{"formula": "Mn4PBr5", "sg": "C2/m", "xc": "r2SCAN+U+rVV10", "density [g/cm³]": 4.53, "energy above competing phases [meV/atom]": -57}
{"formula": "beta-MnNaO2", "xc": "r2SCAN+U", "density [g/cm³]": 4.23, "energy above competing phases [meV/atom]": -73, "experiment": "density = 4.2 g/cm³ (β)"}
{"formula": "Nb2CH", "sg": "P3m1, #156", "xc": "r2SCAN", "density [g/cm³]": 7.40, "cohesive energy [eV/atom]": 6.27, "states at Fermi level [per eV per atom]": 0.28}
{"formula": "CrNaBr3", "sg": "C2/c, #15", "xc": "r2SCAN+rVV10", "density [g/cm³]": 4.19, "energy above competing phases [meV/atom]": 49, "cohesive energy [eV/atom]": 3.13}
{"formula": "ordered Sr0.5Ca0.5SiN2", "sg": "P2221, #17", "xc": "r2SCAN", "density [g/cm³]": 3.96, "cohesive energy [eV/atom]": 5.42}
{"formula": "Pb3WO6", "sg": "C2", "xc": "r2SCAN", "density [g/cm³]": 9.26, "cohesive energy [eV/atom]": 5.04}
{"formula": "Fe2SrAs2", "sg": "I4/mmm, #139", "xc": "r2SCAN", "density [g/cm³]": 5.80, "cohesive energy [eV/atom]": 4.02, "states at Fermi level [per eV per atom]": 0.083, "experiment": "density = 6.098 g/cm³ (ThCr2Si2 type, single crystal, 250 K, single-crystal x-ray diffraction)"}
{"formula": "(C3H3N3)2(I2)", "sg": "C2/m, #12", "xc": "r2SCAN+D4", "density [g/cm³]": 2.31, "energy above competing phases [meV/atom]": 314}
{"formula": "MoHg2O4", "sg": "P2/c, #13", "xc": "r2SCAN+rVV10", "density [g/cm³]": 7.15, "energy above competing phases [meV/atom]": 51, "cohesive energy [eV/atom]": 4.05}
{"formula": "AgSb2F12", "sg": "P-1, #2", "xc": "r2SCAN+rVV10", "density [g/cm³]": 4.69, "energy above competing phases [meV/atom]": -31, "cohesive energy [eV/atom]": 3.56}
{"formula": "CsH", "sg": "Cmcm, #63", "xc": "r2SCAN", "density [g/cm³]": 3.76, "energy above competing phases [meV/atom]": 22, "cohesive energy [eV/atom]": 1.75, "experiment": "CsH (Fm-3m): density = 3.4 g/cm³ (298 K), cohesive energy = 82 kcal/mol"}
{"formula": "CrAgKO4", "sg": "P1, #1", "case": "no spin", "xc": "r2SCAN+U", "density [g/cm³]": 3.83}